[r2SCAN+rVV10] Li2Ba2BiP (P-6m2): modulus of the bismuth nuclear quadrupole coupling e²Qq/h = 152 MHz, highest Bi NQR frequency = 25.3 MHz, principal component of the electric field gradient at the phosphorus site = -0.82 ×10²¹ V/m², P-site field-gradient asymmetry parameter = 0.00
[r2SCAN+U+rVV10 shifted to the HSE06 gap] C4H12N2O10P2V2 (P21/c, no. 14): zero-frequency electronic refractive index = 1.70, high-frequency relative permittivity = 2.90, RI at 589 nm = 1.72, zero-frequency electronic birefringence Δn(0) = 0.110, birefringence at a wavelength of 589 nm = 0.116, ν_d = 49
[r2SCAN+rVV10 shifted to the HSE06 gap] RbBeI3 (C2/m): refractive index (589 nm, 36° from c) = 1.93, real part of the refractive index at 589 nm with the electric field 39° off the a axis = 1.97, refractive index along the b axis at 589 nm = 1.97
[r2SCAN+rVV10] C9H10N4O3 (P-1): formation enthalpy = -0.17 eV per atom
[r2SCAN meta-GGA] RbNaCN2 (P2/c, no. 13): hole effective mass at 8° from the normal to the bc plane = 2.0 mₑ, m_h* along b = 2.4 mₑ, m_h at 8° to [001] = 11 mₑ
[r2SCAN+rVV10] Cs2Pd3Te4 (Fmmm): Cs 5p PDOS per atom integrated over occupied states = 6.0, normalized first moment of the occupied Cs 5p projected density of states about the VBM = -9.11 eV, Pd 4d PDOS per atom integrated over occupied states = 9.3, normalized first moment of the occupied Pd 4d projected density of states about the VBM = -2.74 eV, Te 5s PDOS per atom integrated over occupied states = 1.8, normalized first moment of the occupied Te 5s projected density of states about the VBM = -11.29 eV
[r2SCAN+rVV10] Cs3RhCl6 (C2/m, no. 12): dE_g/dP = 22.4 meV/GPa, calculated V(dE_g/dV) = -0.44 eV, calculated direct band gap deformation potential ∂E_g,dir/∂ln V = -0.69 eV, bulk modulus = 19.9 GPa
[r2SCAN meta-GGA] Hf5IrZn4 (P4/mmm, no. 123): unscreened plasma frequency = 2.76 eV, v_F,rms = 3.81 ×10⁵ m/s, ρ_0λ product = 26.8 ×10⁻¹⁶ Ω m², minimum unscreened plasma frequency = 1.74 eV, highest plasma frequency ω_p in any direction = 3.14 eV, figure of merit ρλ along the optimal transport axis = 21.3 ×10⁻¹⁶ Ω m²
[r2SCAN meta-GGA] L12 YTl3: L* (CIELAB colour) = 88, CIELAB a* = -1, yellowness (b*) = 6, chroma (C*_ab) = 6
[r2SCAN meta-GGA] Pd8SnP2 (C2/m, no. 12): V/N = 15.3 Å^3/atom
[r2SCAN meta-GGA] Ag3(AsO4)2 (P-1): total magnetic moment per atom = 0.08 Bohr magnetons per atom
[r2SCAN meta-GGA] hcp Pd: unscreened plasma frequency = 6.60 eV, v_F,rms = 4.25 ×10⁵ m/s, ρ_0λ product = 6.07 ×10⁻¹⁶ Ω m², minimum unscreened plasma frequency = 6.53 eV, highest plasma frequency ω_p in any direction = 6.73 eV, figure of merit ρλ along the optimal transport axis = 5.96 ×10⁻¹⁶ Ω m²; vs expt.: Pd (Fm-3m): plasma energy 5.5 eV
[r2SCAN+rVV10] C10H11Cl2N3Pd (P-1): V/N = 10.8 Å^3/atom
[r2SCAN+U] Cs2Cu2NiF6 (C2/m, no. 12): total magnetic moment per atom = 0.00 Bohr magnetons per atom
[r2SCAN+rVV10] RbAl(NH2)4 (P4/n): modulus of the aluminum nuclear quadrupole coupling e²Qq/h = 2.87 MHz, highest Al NQR frequency = 0.861 MHz, principal component of the electric field gradient at the nitrogen site = -6.89 ×10²¹ V/m², N-site field-gradient asymmetry parameter = 0.73, modulus of the nitrogen nuclear quadrupole coupling e²Qq/h = 3.40 MHz, highest N NQR frequency = 3.17 MHz
[r2SCAN meta-GGA] BaAu6Sb2 (P4/mmm): Fermi-level DOS including spin-orbit effects = 0.26 per eV per atom